Computed values

Crystal & Symmetry & Theory & Remark & Energy of mixing from NbO and NbN in the Pm-3m structure [meV/atom] \\
\hline
tetragonal Nb$_{3}$O$_{2}$N & P4/mmm & HSE06 & doubtful: it includes the strain energy of another functional's geometry & -131.5 \\
tetragonal Nb$_{3}$ON$_{2}$ & P4/mmm & rev-vdW-DF2 & doubtful: it includes the strain energy of another functional's geometry & -82.30 \\
tetragonal Nb$_{6}$ON$_{5}$ & I4/mmm & r²SCAN & doubtful: the cell and its end members may not have kept one structure & -64.80 \\